Calculated properties

r2SCAN+rVV10 run on a free-standing (101) film of 6 cation layers cut from tetragonal (P42/nmc) HfO2, indexed on a 3.6 × 3.6 × 5.2 Å cell, with 2 H2O taken up on each face, doped with 2 Y for Hf and 1 O vacancy per 45 Å² cell, dopants in the middle layers (remark: not checked against measurements; the doped film is only metastable) finished: mean Y ECoN = 7.6, mean Y–ligand bond length = 2.333 Å, mean QTAIM charge of Y = 2.26 e, minimum distance between yttrium atoms = 3.71 Å, min. V_O–Y spacing = 4.06 Å, mean change of the bond vectors well away from the dopants = 0.14 Å